DFT results

silicon diselenide (SiSe2) in C2/c, P_Se defect, 1 in every 24 substituted
functional: r2SCAN+D3(BJ)
net spin moment of the cell: 1 μB
largest spin moment on one atom: 0.331 μB

W4S7Se in Cm
functional: HSE06@PBE
calculated widest gap near the Fermi level: 1.337 eV
calculated gap between filled and empty levels: 1.337 eV

Cs3CuO in P63/mmc
functional: PBE+D3(BJ)
hole mass (harmonic mean over directions): 6.332 m_e

spinel germanium(IV) nitride, Al_Ge defect (4-fold site), 1 in every 12 substituted
functional: PBEsol
substitution energy: -0.8 eV

InGaSe2 in Pm
functional: r2SCAN+D3(BJ)-ATM
hole mass (harmonic mean over directions): 0.224 m_e

Cr3Fe2 in C2/m
functional: MEAM (force field)
lowest optical phonon at the zone centre (negative if imaginary): 136.0 cm⁻¹

InAlO3(10-10) surface in P63/mmc, 8.5 Å thick film
functional: PBEsol
mean distance to the nearest neighbour: 1.911 Å
distance between the film's outermost nuclei: 7.671 Å
shortest distance between two atoms: 1.758 Å

Al2B3N5(100) surface in C2, 9.4 Å thick film
functional: PET-OMat-S (machine-learned potential)
surface energy: 2.2 J/m2

InBSb2(11-20) surface in P3m1, 8.1 Å thick film
functional: LDA
ionization energy: 4.5 eV

TiHfCN(11-20) surface in R3m, 7.8 Å thick film
functional: r2SCAN
surface energy: 3.3 J/m2

CdZn4SSe4 in Cm, Ga_Zn defect (site 1 of 4), 1 in every 12 substituted
functional: PBEsol
remark: doubtful: the moment doesn't fit the electron count, so bands are partly filled on this k-mesh
net spin moment of the cell: 0.779 μB
largest spin moment on one atom: 0.208 μB

Fe2CoPt(001) surface in Cmcm, 6.1 Å thick film
functional: r2SCAN
remark: doubtful: it includes the strain energy of another functional's geometry
surface energy: 1.7 J/m2